DFT results

orthorhombic In₂BiLaO₆ [Pmn2₁, No. 31], biaxial ε_∥ = -0.5%, (010) plane by GGA-PBEsol → strong optical absorption onset E_onset at 10 μm⁻¹ 3.330 eV, reflectance at 589 nm 19.55 %, refractive index at a wavelength of 589 nm 2.585, Im(ñ) at 589 nm 0.000, refractive index at a wavelength of 193 nm 2.005, Im(ñ) at 193 nm 1.455
orthorhombic Mg₄SSe₂Te [Ama2, No. 40] by BLYP → strong optical absorption onset E_onset at 10 μm⁻¹ 3.747 eV, reflectance at 589 nm 17.72 %, refractive index at a wavelength of 589 nm 2.453, Im(ñ) at 589 nm 0.031, refractive index at a wavelength of 193 nm 1.986, Im(ñ) at 193 nm 1.736
orthorhombic VSc₂AsO₈ [Amm2, No. 38] by GGA-PBEsol → strong optical absorption onset E_onset at 10 μm⁻¹ 3.704 eV, reflectance at 589 nm 14.87 %, refractive index at a wavelength of 589 nm 2.255, Im(ñ) at 589 nm 0.000, refractive index at a wavelength of 193 nm 2.110, Im(ñ) at 193 nm 1.200
orthorhombic CdCu₂SiTe₄ [Ama2, No. 40] by GGA-PBEsol → strong optical absorption onset E_onset at 10 μm⁻¹ 1.093 eV, reflectance at 589 nm 35.53 %, refractive index at a wavelength of 589 nm 3.660, Im(ñ) at 589 nm 0.995, refractive index at a wavelength of 193 nm 1.395, Im(ñ) at 193 nm 2.239
monoclinic SrN₆ [P2₁/m, No. 11], +1.5% axial strain along [100] at fixed cross-section by HSE06 → strong optical absorption onset E_onset at 10 μm⁻¹ 5.621 eV, reflectance at 589 nm 10.01 %, refractive index at a wavelength of 589 nm 1.926, Im(ñ) at 589 nm 0.000, refractive index at a wavelength of 193 nm 3.201, Im(ñ) at 193 nm 1.495
trigonal ZnPb₅S₃Te₃ [P3m1, No. 156] by r2SCANh → strong optical absorption onset E_onset at 10 μm⁻¹ 1.986 eV, reflectance at 589 nm 45.74 %, refractive index at a wavelength of 589 nm 5.086, Im(ñ) at 589 nm 0.674, refractive index at a wavelength of 193 nm 1.194, Im(ñ) at 193 nm 1.889
rhombohedral Pb₃MgS₃Se [R3m, No. 160], biaxial ε_∥ = +1.5%, (0001) plane by revPBE0 → strong optical absorption onset E_onset at 10 μm⁻¹ 2.973 eV, reflectance at 589 nm 31.28 %, refractive index at a wavelength of 589 nm 3.537, Im(ñ) at 589 nm 0.064, refractive index at a wavelength of 193 nm 1.162, Im(ñ) at 193 nm 2.048
rhombohedral CdNaF₃ [R3c, No. 161], uniaxial strain ∥ [112̄0]: +1% by HSE06 → strong optical absorption onset E_onset at 10 μm⁻¹ 6.936 eV, reflectance at 589 nm 2.499 %, refractive index at a wavelength of 589 nm 1.376, Im(ñ) at 589 nm 0.000, refractive index at a wavelength of 193 nm 1.577, Im(ñ) at 193 nm 0.032
BaPbAl4Se4Te4 [C222], on the lattice of BaCaAl4Se4Te4 by r²SCAN → strong optical absorption onset E_onset at 10 μm⁻¹ 2.860 eV, reflectance at 589 nm 24.99 %, refractive index at a wavelength of 589 nm 2.999, Im(ñ) at 589 nm 0.000, refractive index at a wavelength of 193 nm 1.840, Im(ñ) at 193 nm 2.066
cubic ReRb₂Cl₆ [Fm3̄m, No. 225] by GW (G0W0@r2SCAN) → strong optical absorption onset E_onset at 10 μm⁻¹ 5.430 eV, reflectance at 589 nm 7.855 %, refractive index at a wavelength of 589 nm 1.779, Im(ñ) at 589 nm 0.000, refractive index at a wavelength of 193 nm 1.623, Im(ñ) at 193 nm 0.490
cubic RhLiRb₂F₆ [Fm3̄m, No. 225] by r2SCANh → strong optical absorption onset E_onset at 10 μm⁻¹ 6.808 eV, reflectance at 589 nm 5.234 %, refractive index at a wavelength of 589 nm 1.593, Im(ñ) at 589 nm 0.000, refractive index at a wavelength of 193 nm 1.939, Im(ñ) at 193 nm 0.000
Ca5Bi2O2 [P4/mmm], +2.4% biaxial strain in the (001) plane by SOGGA11 → strong optical absorption onset E_onset at 10 μm⁻¹ 1.833 eV, reflectance at 589 nm 32.17 %, refractive index at a wavelength of 589 nm 3.395, Im(ñ) at 589 nm 0.839, refractive index at a wavelength of 193 nm 0.968, Im(ñ) at 193 nm 1.511